Computed values

When NaLiScMnSe4 in P2/m is calculated with PET-OMat-S (machine-learned potential), the highest zone-centre vibration of the computed cell is 265.6 cm⁻¹ and the energy of mixing from Li2ScMnSe4 and Na2ScMnSe4 in the P2/m structure is 20.09 meV/atom.